{"formula": "near-interface Si dangling bond backed by three Si, Al2O3 on Si(001)", "case": "0.9 Å into the Si from interface 1, the upper (001) face of Si against Al2O3, total charge +1, reaction: Si-H + H on an anion → bare Si + H2", "xc": "r2SCAN + harmonic transition-state theory", "remark": "one path at one site in one model; only H's modes are counted; no tunnelling; the same calculation in HSE06 missed its lab check", "ratio of forward rate constants for H and D, kf(H)/kf(D), at 125 °C": 2.7, "ratio of forward rate constants for H and D, kf(H)/kf(D), at 400 °C": 1.7}
{"formula": "titanium monoaluminide", "sg": "P4/mmm", "case": "anti-site disordering, degree of long-range order η = 0.00, 1 for perfect order, 0 for a random alloy", "xc": "GGA-PBEsol", "DOS at EF [states/(eV atom)]": 0.92, "ΔE per atom with respect to the ideal crystal [eV atom⁻¹]": 0.166}
{"formula": "reaction Ru(acac)2* + H* → Ru(acac)* + Hacac* on Al-terminated RuAl(100)", "case": "Hacac: acetylacetone (enol), acac: acetylacetonate", "xc": "RPBE//rev-vdW-DF2", "remark": "this method puts whole depositions too far uphill", "reaction energy relative to isolated adsorbed species, without coadsorbate interactions [eV]": 0.25}
{"formula": "amorphous In-Ga oxide (In:Ga = 3:1)", "case": "O atom (bonded to 3 In; 2.58 Å from the defect) at interstitial H (charge -1; as H on metal; nearest metals In at 1.8 Å, In at 1.9 Å, Ga at 3.1 Å, In at 3.2 Å and In at 3.4 Å)", "xc": "r²SCAN", "remark": "such values missed their lab check; a learned potential made the glass; usually not the lowest form at this charge; includes a lasting rearrangement of the glass", "¹⁷O C_Q [MHz]": -4.12, "EFG tensor asymmetry": 0.84}
{"formula": "interstitially dissolved oxygen at the asymmetric 70° boundary between (10 -6 -4 1) and (8 -6 -2 -9) facing planes in hcp ruthenium", "case": "position 85 in the MLIP stability order of 137 sites (most stable = 1), coverage of 0.99 solute atoms per nm²", "xc": "RPBE", "remark": "not checked against measurements", "impurity segregation energy from the most stable site in the ruthenium bulk (negative if the impurity is bound) [eV]": -0.83}
{"formula": "amorphous HfO2 surface bearing 6.7 OH groups per nm²", "case": "reaction O-H* + HfCl4 → O-HfCl3* + HCl, 1.19 nm² surface unit cell", "xc": "optB88-vdW//r2SCAN+rVV10", "remark": "r2SCAN+rVV10 missed its lab check on barriers; one patch of a glass that a learned potential made", "ΔE‡ (from the adsorbed state) [eV]": 1.10, "apparent activation energy relative to the separated reactants [eV]": -1.49}
{"formula": "gaseous Zr(NEt2)2", "case": "name: bis(diethylamido)zirconium", "xc": "ωB97X-D3(BJ)", "remark": "a ground state's spin is unsure", "ZPE correction [eV]": 7.567}
{"formula": "amorphous Al2O3 surface bearing 7.2 OH groups per nm²", "case": "reaction phenol → OPh* + H* (by O-H scission), at a gas pressure of 10 Pa, in a 1.11 nm² simulation cell", "xc": "transition-state theory on r2SCAN+rVV10", "remark": "this method missed its lab check on sticking probabilities; a lower path may exist; includes a surface proton's move; one patch of a glass that a learned potential made; the product can fall back, so it assumes a further step that takes 1 s; the slab has a lower form; with estimated vibrations", "log10 of the net rate per site in s⁻¹ at 150 °C, for this reaction in the absence of competing ones": -1.4, "log10 of the net rate per site in s⁻¹ at 250 °C, for this reaction in the absence of competing ones": -3.0, "log10 of the net rate per site in s⁻¹ at 350 °C, for this reaction in the absence of competing ones": -4.8, "log10 of the net rate per site in s⁻¹ at 450 °C, for this reaction in the absence of competing ones": -6.1}
{"formula": "V_O filled by one H in amorphous In-Ga-O, In:Ga = 2:1", "case": "charge +1, H coordinated by Ga at 1.65 Å and In at 2.11 Å, nearest-neighbour O of H at 2.69 Å", "xc": "r²SCAN", "remark": "a learned potential made the glass; this method's wavenumbers just missed their lab check", "highest harmonic wavenumber of H [cm-1]": 1554, "net charge on H by Bader partitioning [e]": -0.48}
{"formula": "SiClI2 on the Sc/Si-terminated ScSi(010) surface (c < a < b setting)", "xc": "rev-vdW-DF2", "remark": "the program warned about an electronic state", "net QTAIM charge on the adsorbate [e]": -1.06, "ΔΦ_ads at an area of 1.16 nm² per adsorbate [eV]": 1.07, "maximum harmonic vibrational wavenumber of the adsorbate [cm-1]": 435}
{"formula": "ZnTe", "sg": "F-43m", "case": "H on Te's site", "xc": "r2SCAN+rVV10", "unpaired-electron count n_unp at a net charge of +1": 0.0, "unpaired-electron count n_unp at a net charge of -1": 0.0, "unpaired-electron count n_unp at a net charge of -2": 1, "m_loc(H), q = -2, PAW-sphere projection [μB]": 0.00}
{"formula": "alpha-quartz silicon dioxide", "sg": "P3_221", "case": "defect pair of a C substitutional on Si and a Si vacancy, charge -3, spin 1/2, about C1 symmetry, nucleus: O with 1 Si at 1.60 Å, with the most spin", "xc": "PBEsol on HSE06 geometries", "remark": "HSE06, which gave the structure, may spread the hole too far", "isotropic hyperfine interaction with the oxygen-17 nucleus [MHz]": -62.5, "¹⁷O axial hyperfine parameter b with A∥ = a + 2b [MHz]": -80.2, "nuclear quadrupole coupling constant of ¹⁷O [MHz]": -8.25, "site spin magnetisation (Voronoi-cell integration) [electrons]": 0.537}
{"formula": "clean AlN(10-10) surface", "case": "Si atom (in ClH2Si; bonded to 2 H and Cl, and to N of the surface) of reacted SiH2Cl2 (split into ClH2Si (on Al and N) and Cl (on Al)), adsorbate coverage of 1.08 per nm²", "xc": "PBEsol ΔSCF on r2SCAN+rVV10 geometries", "remark": "its lab check passed, but had no case like this; other products may be lower", "BE(Si 2p3/2) relative to E_vac of the surface prior to adsorption (single-line experimental calibration) [eV]": 106.70}
{"formula": "gas-phase dissociative ionization e⁻ + InF3(NCMe) → InF2(NCMe) + F⁺ + 2 e⁻", "case": "NCMe: acetonitrile", "xc": "r2SCAN-D4//ωB97X-D3(BJ)", "remark": "not checked against measurements", "0 K thermochemical limit for the reaction [eV]": 22.20}
{"formula": "amorphous InGaZnO4 (a-InGaZnO4)", "case": "O atom (neighbours Ga at 1.85 Å (which has 4 O), Zn at 1.87 Å (3 O), Zn at 1.95 Å (4 O); 3.82 Å from the defect) at an O vacancy holding one H (charge +1; as H on metal; the missing O was bonded to 2 In and 1 Zn; nearest metals In at 2.0 Å, In at 2.2 Å, Zn at 2.6 Å, Ga at 3.4 Å and Ga at 3.6 Å)", "xc": "HSE06 on r2SCAN geometries", "remark": "such values missed their lab check; a learned potential made the glass; includes a lasting rearrangement of the glass", "¹⁷O C_Q [MHz]": 4.46, "EFG tensor asymmetry": 0.18}
{"formula": "hafnium zirconate", "sg": "Pc", "case": "defect pair of a N substitutional on O and an O vacancy, ordered alloy, ground-state structure in each charge state", "xc": "r²SCAN", "remark": "not checked against measurements", "V_rel (q = +1, EF = VBM) [Å^3]": 1.7, "Ω_rel for q = +1 with EF at the conduction-band minimum [Å^3]": 3.8, "rate of change of the formation energy with equibiaxial tensile strain in (001), charge +1, Fermi level at the top of the valence band [meV/%]": 29, "first derivative of the defect formation energy with respect to tensile strain, [100] uniaxial stress, q = +1, Fermi level pinned at the top of the valence band [meV/%]": 9}
{"formula": "the aqueous cleavage of the Si-O bond of Si(CH3)3-OSi(OH)3 (a cluster model of a silylated oxide or low-k film) by OH⁻", "case": "3 further explicit waters, etchant at 1 mol/L, associative path", "xc": "LC-ωPBE-D3(BJ)/SMD//B3LYP-D4", "remark": "this method missed its lab check", "maximum Gibbs energy rise from the reactants or any minimum to a later transition state at 25 °C [kJ mol⁻¹]": 84.3, "common logarithm of the transition-state theory (TST) rate per bond per second in 1 molar etchant at 25 °C": -2.0}
{"formula": "tungsten monocarbide", "sg": "P-6m2", "case": "γ-line for a rigid shift of 1/3[2-1-10] on the (01-10) plane", "xc": "LDA on r2SCAN geometries", "remark": "not checked against measurements", "unstable SFE with out-of-plane relaxation only [mJ/m²]": 5006}
{"formula": "cobalt monoaluminide", "sg": "Pm-3m", "case": "bound B–vacancy pair, with the vacancy on the Al site,, B coordination: 8 Co + 6 Al", "xc": "r²SCAN", "remark": "not checked against measurements; run without spin, though r2SCAN would give the crystal moments", "vacancy trapping energy of interstitial boron neglecting zero-point energy (positive when trapping is favorable) [eV]": 4.44, "binding energy Eb between the vacancy and the B interstitial (zero-point vibrations included, positive if binding is favourable) [eV]": 4.55}
{"formula": "amorphous Si2N2O", "case": "reaction Si-N + NH3 → Si-NH2 + H-N of one molecule with one Si-N bond, at one 1.69 Å bond picked as typical, with the attacked Si bonded to 1 O and 3 N, and the leaving N to 3 Si at angles of 90° and 156° to the bond", "xc": "r2SCAN+rVV10", "remark": "this method missed its lab check on reaction energies; a learned potential made the glass; other bonds change too; the attacked bond doesn't fully break", "ΔrE relative to the infinitely separated molecule and glass, negative if exoergic [eV]": 1.54}
{"formula": "dangling bond on a silicon atom with two Si and one O nearest neighbors, in the vicinity of the interface of the Si(001)/SiO2/HfO2 stack", "case": "0.5 Å into the Si from interface 4, the lower (001) face of Si against SiO2, total charge 0, reaction: Si-H + H2O → Si-OH + H2", "xc": "RPBE", "remark": "one path at one site in one model; the products have a lower arrangement; not checked against measurements", "reaction energy, ΔE [eV]": 0.93}
{"formula": "gaseous TiBr⁻", "case": "anion of: titanium monobromide", "xc": "ωB97M-V//ωB97X-D3(BJ)", "spin multiplicity of the ground state": 3}
{"formula": "RuTi", "sg": "Pm-3m", "case": "vacancy-assisted Co migration, occupying the Ti lattice site, associated with a missing Ti atom", "xc": "RPBE on r2SCAN geometries", "remark": "not checked against measurements", "solute–vacancy binding energy (positive = attractive) [eV]": -0.15}
{"formula": "clean TiN(100) surface", "case": "tetrakis(dimethylamido)hafnium adsorbed on a full inhibitor layer of pyridine (bound by pyridine → C5H4N* + ½ H2; 4.5 per nm²), 1.78 nm² surface unit cell", "xc": "transition-state theory on optB88-vdW//r2SCAN+rVV10", "remark": "not checked against measurements; with estimated vibrations", "log10[k_des,mol (s⁻¹)] at 150 °C": 10.2, "log10[k_des,mol (s⁻¹)] at 250 °C": 11.9, "log10[k_des,mol (s⁻¹)] at 350 °C": 13.1}
{"formula": "elementary step CH3C(CH3)NCHC* + * → CH3C(CH2)NCHC* + H* on CoSi2(111) with Si termination", "xc": "rev-vdW-DF2", "remark": "this method missed its lab check", "activation energy (Ea) relative to the adsorbed reactant state [eV]": 0.80}
{"formula": "Cu2O(100) with 5.6 bridging OH per nm² (a model of copper's native oxide)", "case": "reaction Ru(tmm)(CO)3 → Ru(tmm)(CO)2* + CO (Ru(tmm)(CO)3 = tricarbonyl(trimethylenemethane)ruthenium) at a full inhibitor layer of butanethiol (bound by BuSH + OH* → C4H9S* + H2O; 5.6 per nm²), less one molecule per cell,, 1.43 nm² cell, gas at 10 Pa", "xc": "transition-state theory on rev-vdW-DF2//r2SCAN+rVV10", "remark": "not checked against measurements; from a constrained structure, not a true saddle; with estimated vibrations", "Arrhenius Ea of the reaction from the adsorbed state at 250 °C [eV]": 4.05, "log10 of the surface reaction rate constant relative to the adsorbed state, k in s⁻¹, T = 250 °C": -26.7, "log10 of the reaction probability per impingement at T = 250 °C": -40.7}
{"formula": "Si0.5Ge0.5(100)-(2×1), with one H on each dimer atom", "case": "reaction Si-H* + Ru(tmm)(CO)3 → Si-Ru(CO)3(tmm·H)* (Ru(tmm)(CO)3 = tricarbonyl(trimethylenemethane)ruthenium), 1.22 nm² cell, gas at 10 Pa", "xc": "transition-state theory on r2SCAN+rVV10", "remark": "this method missed its lab check on sticking probabilities; from a constrained structure, not a true saddle; one random arrangement of the alloy; with estimated vibrations", "log10 A (s⁻¹), reaction from the adsorbed state, 250 °C": 12.2, "log10 of the surface reaction rate constant relative to the adsorbed state, k in s⁻¹, T = 250 °C": -4.6}
{"formula": "reaction Hf(N(CH3)2)2(NH2)* → Hf(N(CH3)2)2(NH)* + H* on Hf/N-terminated HfN(100)", "xc": "optB88-vdW//rev-vdW-DF2", "remark": "this method puts whole depositions too far uphill; the program warned about an electronic state", "reaction energy relative to isolated adsorbed species, without coadsorbate interactions [eV]": -0.71}
{"formula": "adsorbate-free buckled-dimer Si(100)-p(2×2) surface", "case": "one impact of a neutral 25 eV Cl atom, perpendicular incidence, nominal impact point 0.1 Å from the topmost Si, incidence axis 0.10 Å from Si in the top layer and 1.82 Å from Si 1.4 Å below that layer, Ts = 0 K, depth zero at the host's topmost atom and increasing into the bulk", "xc": "r2SCAN molecular dynamics", "remark": "one trajectory, not a mean", "net potential-energy increase ΔEp after 64.4 fs [eV]": 10.60, "net potential-energy increase ΔEp after 93.5 fs [eV]": 13.88, "net potential-energy increase ΔEp after 169.3 fs [eV]": 15.37, "net potential-energy increase ΔEp after 253.2 fs [eV]": 12.21, "net potential-energy increase ΔEp after 295.9 fs [eV]": 11.07, "net potential-energy increase ΔEp after 379.3 fs [eV]": 11.68}
{"formula": "the gas-phase dissociative electron attachment e⁻ + ZnMeEt → ZnEt⁻ + CH3", "xc": "PBE0-D3(BJ)//ωB97X-D3(BJ)", "remark": "not checked against measurements", "0 K thermochemical limit for the reaction [eV]": 2.27}
{"formula": "4H-SiC", "sg": "P63mc", "case": "Pb on C's site, 4H polytype, hexagonal (h) C site, neutral, 1e20 defects/cm³", "xc": "r2SCAN + T-matrix and Boltzmann transport", "remark": "this method missed its lab check", "phonon thermal conductivity normal to the c-axis at 300 K [W/m·K]": 126, "c-axis lattice thermal conductivity κL at 300 K [W/m·K]": 114}
{"formula": "the aqueous oxidation of the Ge-H bond of Ge(GeH3)3-H (a cluster model of germanium) by peracetic acid", "case": "3 further explicit waters, etchant at 1 mol/L, one-step oxidation", "xc": "ωB97M-V/SMD//B3LYP-D4", "remark": "this method missed its lab check", "electronic energy of the reactant complex relative to the isolated reactants [kJ mol⁻¹]": -36.6, "product complex (PC) electronic energy relative to infinitely separated reactants [kJ mol⁻¹]": -399.0}